First-principles data

Bi2PdRhBa in P21/m / r²SCAN+rVV10 / n(Ba 5p) per atom summed over filled states 6.0 / occupied Ba 5p band center relative to the Fermi level -13.55 eV / n(Rh 4d) per atom summed over filled states 8.6 / occupied Rh 4d band center relative to the Fermi level -2.13 eV / n(Pd 4d) per atom summed over filled states 9.4 / occupied Pd 4d band center relative to the Fermi level -2.84 eV